When the neutral Si vacancy (V_Si) in CaPd₂Si₂ (calcium palladium silicide) in I4/mmm (25-atom cell, from the pure elements) is calculated with DFT-PBEsol, the E_f is 2.11 eV.
We ran DFT-PBEsol on Br substituting for S (4-fold site) in Nb4MnC2S4 in P2/m (25% Br) and found that its N(E) within ~0.4 eV of EF is 0.382 states/eV per atom, its electron spin polarization in an energy window around EF is -7.53 %, its total spin moment ms of the cell is 4.237 Bohr magnetons and its largest local magnetic moment (spin contribution) is 3.737 Bohr magnetons.
We ran DFT-PBE on the (001) surface of ZnWO4 in P2/c (5.0 Å film) and found that its E_vac − E_CBM is 3.94 eV.
We ran DFT-PBEsol on HfTaW₂O₈ (hafnium tantalum tungsten oxide) in P1̄ and found that its N(E) within ~0.4 eV of EF is 0.458 states/eV per atom.